Computed values

Q: What does r2SCAN+rVV10 give for Pb15TiO17 (Pmm2)?
A: The vibrational free energy (298 K) is -8 meV/atom.

Task: estimate the r²SCAN result for the 197Au Mössbauer resonance in TiAuZnAl (Pmmm).
Answer: quadrupole splitting (Au) 1.63 mm/s, field gradient Vzz (Au) 14.5 ×10²¹ V/m² and field gradient's asymmetry (Au) 0.61

Q: What does r2SCAN+SOC give for Fe4Ni5Zn (Pmmm)?
A: The magnetic anisotropy constant is 0.014 MJ/m³ and the magnetic anisotropy energy is 0.0011 meV per magnetic atom.

Q: What does r2SCAN with HSE06 band edges give for interstitial Nb in tetragonal YNbO4 (I41/a) (in the growth that favours it most)?
A: The formation energy with Fermi level at valence band top (charge +5) is -13.50 eV, the formation energy with Fermi level at valence band top (charge +4) is -10.35 eV, the formation energy with Fermi level at valence band top (charge +3) is -7.51 eV, the formation energy with Fermi level at valence band top (charge +2) is -4.22 eV, the formation energy with Fermi level at valence band top (charge +1) is -0.73 eV and the formation energy with Fermi level at valence band top (charge 0) is 3.65 eV.

Q: What does r2SCAN+rVV10 give for TbBr (R-3m) (remark: 4f levels left out)?
A: The calculated least direct gap is 0.95 eV.

Task: estimate the r²SCAN result for the 197Au Mössbauer resonance in AgAu2Zn2 (P4/mbm).
Answer: quadrupole splitting (Au) 0.84 mm/s, field gradient Vzz (Au) 7.89 ×10²¹ V/m² and field gradient's asymmetry (Au) 0.01

Task: estimate the r²SCAN result for Rh2Sb (Pnma).
Answer: lowest plasmon 20.84 eV and width of hyperbolic range 0.00 eV

Q: What does r2SCAN+SOC give for Pt2MnAl (P4/mmm)?
A: The orbital moments (spins along c, Mn) is 0.024 μB and the orbital moments (spins along a, Mn) is 0.021 μB.